{"compound": "the gas-phase reaction MoHBr3 → MoBr2 + HBr", "method": "PBE0-D3(BJ)//ωB97M-V", "remark": "not checked against measurements; the products need a change of spin", "Δ‡H at 298 K (one step) [kJ/mol]": 252.8}
{"compound": "interfacial Re in the Mo(110)/N-TaN(0001) coincidence interface (N-terminated TaN, WC structure type)", "system": "interfacial solute density of one atom per 1.05 nm², 15:14 surface cells in coincidence at 0.4°, TaN side strained by 1.4% and -0.7%", "method": "DFT-PBEsol", "remark": "not checked against measurements; an idealized interface, with no sites tried inside the TaN", "E_seg at the most favorable segregation site, relative to a substitutional site in bulk Mo (negative if bound) [eV]": -0.29}
{"compound": "a-HfO2 with OH coverage of 6.7 nm⁻²", "system": "surface Hf atom (bonded to 6 O, and to N of the adsorbate; 3.3 Å below the adsorbate-free surface's top heavy atom) beside intact adsorbed NF3, at a coverage of 0.84/nm²", "method": "HSE06 ΔSCF on r²SCAN+rVV10 geometries", "remark": "its lab check passed, but had no case like this; one small patch, and a learned potential made the glass; less sure for a transition metal in a compound", "hafnium 4f7/2 core-electron binding energy shift (ΔCEBE) from the same level in the substrate [eV]": 0.30}
{"compound": "hexagonal CaZn2", "space_group": "P6_3/mmc, hexagonal", "system": "at the r2SCAN equilibrium geometry", "method": "LAK", "product of bulk resistivity and electron mean free path for current along a, with constant mean free path [×10⁻¹⁶ Ω m²]": 15.7, "ρλ along the c axis at constant λ [×10⁻¹⁶ Ω m²]": 14.2, "ρλ product (constant mean free path, from the direction-averaged conductivity) [×10⁻¹⁶ Ω m²]": 15.1}
{"compound": "zinc-blende SiGe", "system": "Si vacancy next to a F interstitial, alloy with ordered site occupancy, spin-only moment 0 μ_B at charge state +1, 1 μ_B at charge state 0", "method": "HISS", "remark": "the same atoms are lower as another defect; such values missed their lab check", "structural relaxation energy of the q = +1 state from the atomic positions of the q = 0 state [eV]": 0.10, "structural relaxation energy of the q = 0 state from the atomic positions of the q = +1 state [eV]": 0.27}
{"compound": "rutile TiO2–ZrO2 with (110) superlattice ordering", "system": "period of 3 + 1 cation planes, relaxed to zero stress, Pm", "method": "DFT-PBEsol", "remark": "not checked against measurements; the rutile cell can't hold a distortion that may lower it; functionals give different space groups", "minimum Γ-point optical phonon wavenumber (48-atom cell, without LO/TO splitting) [cm-1]": 31, "Gamma-point frequency of the top optical branch (48-atom cell, nonanalytic term omitted) [cm-1]": 850}
{"compound": "polar orthorhombic ZrO2 (space group Pca2_1) with 3.12% of the cations replaced by In and 3.12% by Nb", "system": "fully relaxed, one Zr30InNbO64 SQS, lowest unconstrained polarization switching pathway found for 32 f.u.", "method": "HSE06 on r²SCAN+rVV10 geometries", "remark": "not checked against measurements", "ΔE_sw (switching barrier) [meV per formula unit]": 35.2}
{"compound": "the aqueous cleavage of the Al-N bond of Al(OH)2(H2O)-NHAl(OH)2(H2O) (a cluster model of AlN) by Cl⁻", "system": "3 further explicit waters, etchant at 1 mol/L, a path on which the metal first binds the new group", "method": "PBE0-D3(BJ)/SMD//B3LYP-D4", "remark": "this method missed its lab check; includes the metal's uptake of water; the metal may hold too few waters; forms with a further bridge, which can be much lower, were left out", "Gibbs energy change ΔG for forming the prereaction complex from the separated reactants at 25 °C [kJ/mol]": -6.7, "ΔG of the intermediate vs. separated reactants (bond intact, new ligand other than H2O on the metal, 25 °C) [kJ/mol]": 6.6, "Gibbs free energy of TS2 (Al–N bond cleavage) relative to the separated reactants at 25 °C [kJ/mol]": 51.7, "relative Gibbs energy of the post-reaction complex (25 °C, separated reactants as zero) [kJ/mol]": -24.8}
{"compound": "the gas-phase addition WO2Cl2 + SiH4 → WH(O)(SiH3O)Cl2", "method": "ωB97X-D3(BJ)", "Hirshfeld charge of W in the first reactant [e]": 0.78, "bond distance d(Si–H) (reactant 2, reacting bond) [Å]": 1.48, "Si-H Mayer BO (reacting bond, reactant 2)": 0.96, "Hirshfeld charge on Si in the second reactant [e]": 0.29}
{"compound": "amorphous indium gallium zinc oxide with an atomic ratio of In:Ga:Zn = 4:2:3", "system": "In atom (bonded to 5 O at 2.08 to 2.17 Å), quenched structure 4, no defects", "method": "DFT (r2SCAN)", "remark": "such values missed their lab check, which had only other elements; a learned potential made the glass; the sign means little, as η is near 1", "quadrupole coupling constant C_Q of ¹¹⁵In [MHz]": -232, "quadrupolar asymmetry": 0.96}
{"compound": "cubic platinum", "space_group": "Fm-3m, cubic", "system": "foreign Cu atom on the (111) crystal face, unreconstructed vicinal (332) surface, close-packed B-type steps (triangular microfacet), terrace width 12.8 Å, one Cu atom per 8.3 Å of step length", "method": "RPBE on rescaled PBEsol geometries", "remark": "not checked against measurements", "step-edge binding energy E_b (most favourable terrace site to most favourable step site, positive for attraction to the step) [eV]": 0.15, "change in step energy per unit length on moving Cu from the terrace to the step [meV/Å]": -18, "base-10 logarithm of the occupation of the most favourable step site relative to the most favourable terrace site (dilute Boltzmann approximation, 25 °C)": 2.6, "base-10 logarithm of the occupation of the most favourable step site relative to the most favourable terrace site (dilute Boltzmann approximation, 200 °C)": 1.6, "base-10 logarithm of the occupation of the most favourable step site relative to the most favourable terrace site (dilute Boltzmann approximation, 400 °C)": 1.1}
{"compound": "PtAl", "space_group": "P213", "system": "Al on Pt's site paired with interstitial Pt, lowest such form found", "method": "DFT (r2SCAN)", "ΔV_rel, 128-site supercell [Å³]": 25.5}
{"compound": "MgO", "space_group": "Fm-3m", "system": "interstitial Mn", "method": "hybrid DFT (HSE06)", "remark": "a lower state may be missing; the guest may have taken a host atom's site; this method missed its lab check", "maximum stable charge state, q_max [e]": 4}
{"compound": "product complex in the MoF4 + CH3F abstraction channel of the gas-phase MoF5 + CH3 reaction", "system": "2S+1 = 3", "method": "ωB97X-D3(BJ)", "interatomic distance R(Mo-F) for the bond cleaved during the reaction [Å]": 2.28, "Mo-F MBO (bond broken on reaction)": 0.18, "carbon–fluorine distance for the bond that the reaction forms [Å]": 1.42, "carbon-fluorine bond order from Mayer analysis for the bond that the reaction forms": 0.75}
{"compound": "hydroxylated α-cristobalite SiO2(101) (single silanols, 4.9 OH/nm²)", "system": "band of the symmetric N-C stretch of CH3 bonded to N (mixed with the rock of CH3 bonded to N; one mode per cell) at the reacting site after the step O-Hf(C5H5)(NMe2)2* → O-HfH(C5H5)(NMe2)* + MeN=CH2 (earlier: HfCp(NMe2)3 binds at O-H and loses NMe2 as HNMe2), 1.6 nm² supercell", "method": "DFT-PBEsol", "remark": "not checked against measurements; the product may have lower forms; rough, from few k-points", "IR intensity per cell summed over both in-plane directions [km/mol]": 99}
{"compound": "amorphous In-Ga-Zn oxide (In:Ga:Zn = 2:1:3)", "system": "Zn atom (bonded to 4 O; 3.60 Å from the defect) at an O vacancy (charge 0; the missing O was bonded to 1 In and 2 Zn; nearest metals In at 1.2 Å, Zn at 2.3 Å, Zn at 2.4 Å, In at 3.0 Å and Zn at 3.1 Å)", "method": "DFT (r2SCAN)", "remark": "such values missed their lab check; a learned potential made the glass; includes a lasting rearrangement of the glass", "⁶⁷Zn quadrupole coupling constant (C_Q) [MHz]": 20.5, "quadrupolar asymmetry": 0.88}
{"compound": "cubic germanium", "space_group": "Fd-3m, cubic", "system": "substitutional In solute on the Ge site at a coherent (111) twin boundary, charge state -1", "method": "r²SCAN (VASP)", "Bader charge on In at the site closest to the fault plane [e]": 0.4, "minimum In–Ge separation for the site nearest the fault plane [Å]": 2.563, "off-center displacement of In at the site closest to the fault plane [Å]": 0.01, "Bader charge of In far from the fault [e]": 0.4, "minimum In–Ge distance far from the fault plane [Å]": 2.559, "off-center displacement of In far from the fault [Å]": 0.00}
{"compound": "5-layer stack of BN in Ab Bc Cb Bc Cb stacking", "system": "stacking notation starts at the bottom, capitals mark anions", "method": "HSE06-D3(BJ) on r²SCAN+rVV10 geometries", "remark": "not checked against measurements", "potential step (top vacuum minus bottom vacuum) [mV]": 113.8, "2D electric polarization along the upward surface normal [pC/m]": 1.008}
{"compound": "C2H5 on Ni(111)", "method": "r²SCAN+rVV10//rev-vdW-DF2", "remark": "the same calculation in rev-vdW-DF2 missed its lab check", "formation energy relative to CH4(g) and H2(g) [eV]": 1.05}
{"compound": "solid Ta(C7H7)(C5H4Me) (C7H7 has SMILES C1=CC=C[CH-]C=C1)", "system": "P21/c molecular crystal with 4 formula units in the primitive unit cell", "method": "r²SCAN+rVV10//rev-vdW-DF2", "remark": "the same calculation in rev-vdW-DF2 missed its lab check on differences between like compounds", "sublimation energy excluding zero-point and thermal contributions [kJ/mol]": 111.2, "sublimation enthalpy at 298 K from the static energy with a −2RT correction [kJ/mol]": 106.2}
{"compound": "gaseous VCl3I⁻", "system": "triplet, anion of: trichloroiodovanadium", "method": "ωB97X-D3(BJ)", "central atom–ligand distance d(V–Cl) [Å]": 2.225, "distance between the vanadium and iodine atoms [Å]": 2.590, "θ(Cl–V–Cl) [degrees]": 110, "minimum bond angle θ(Cl–V–I) [degrees]": 108, "max. bond angle Cl-V-I [degrees]": 109}
{"compound": "SiH2I2 on Si(100)-(2×1) with each dimer atom capped by a single F", "system": "coverage 0.85 per nm², reacted: split into SiH2FI (with F from the surface, unbound) and I (on Si), 1 I-Si bond opened", "method": "RPBE-D3//r²SCAN+rVV10", "remark": "not checked against measurements; other products may be lower", "energy of reactive adsorption from the gas phase, negative for exothermic adsorption [eV]": -0.65}
{"compound": "gas-phase dissociative ionization e⁻ + Fe(CO)3(CNMe) → Fe(CO)2(CNMe) + CO⁺ + 2 e⁻", "system": "CNMe: methyl isocyanide", "method": "r²SCAN-D4//ωB97X-D3(BJ)", "remark": "not checked against measurements; the double hybrid and the other functionals disagree; a ground state's spin is unsure", "thermodynamic threshold (T = 0 K) [eV]": 15.50}
{"compound": "reaction MoH2Cp2* → MoH2(cyclo[CCHCHCHCH])(Cp)* + H* on Si-terminated tetragonal MoSi2(112) precovered with 15.7 Si per nm²", "system": "1.65 nm² surface supercell", "method": "harmonic transition-state theory on rev-vdW-DF2", "remark": "this method missed its lab check on clean surfaces' barriers; the surface itself rearranges; the layer rearranges into a lower form than its reference; an adsorbed state may be short-lived; the barrier may be far too high, as the path may not begin at the reactant's lowest pose; the search may have missed a lower arrangement of the layer; the layer is metastable; may be too fast, as any rise to the separated fragments isn't counted", "log10 of the forward rate constant in s⁻¹ at 200 °C": -8.6, "log10 of the forward rate constant in s⁻¹ at 300 °C": -4.8, "log10 of the forward rate constant in s⁻¹ at 400 °C": -2.0}